First-principles data

Within ωB97M-V//ωB97X-D3(BJ), gaseous SnH2(thf) (name: dihydrido(tetrahydrofuran)tin) is found to have a Sn 5p weight in the excess-electron MO of the fragmented anion of 99 % and a √⟨r²⟩ for the orbital holding the added electron in the fragmented anion of 2.2 angstrom.